- Li2Ge4O9 (Pca21): DFT-HSE06 calculated energy band gap 4.9 eV
- MgCuIn3 (P21/c): DFT-r2SCAN calculated energy band gap 0.0 eV
- Cl5Hg2Na (P1, No. 1): DFT-HSE06 calculated energy band gap 3.4 eV
- AuIn2Y (I4/mmm, No. 139): DFT-r2SCAN calculated energy band gap 0.0 eV
- CdCl6MgSr (P-31c, No. 163): DFT-HSE06 calculated energy band gap 5.9 eV
- ClGaI2Sn (Cmcm, No. 63): DFT-HSE06 calculated energy band gap 2.3 eV
- Cl2FRu (Immm, No. 71): DFT-HSE06 calculated energy band gap 1.3 eV
- ordered Hg0.5Zn0.5S (P-4m2, No. 115): DFT-HSE06 calculated energy band gap 1.5 eV